Simulation summary

We ran optB86b-vdW on r²SCAN geometries on migration of the In interstitial in tungsten silicide (I4/mmm) (remark: not checked against measurements; may not be converged with the cell's size; a lower, disordered structure isn't counted) and found that its dissolution energy of In at the rate-limiting saddle point (reference: bulk indium) is 9.87 eV.
When Ru migration by the interstitial mechanism in MoSi2 (I4/mmm) is calculated with DFT-r2SCAN (remark: not checked against measurements; may not be converged with the cell's size), the dissolution energy of Ru at the rate-limiting saddle point (reference: bulk ruthenium) is 7.64 eV.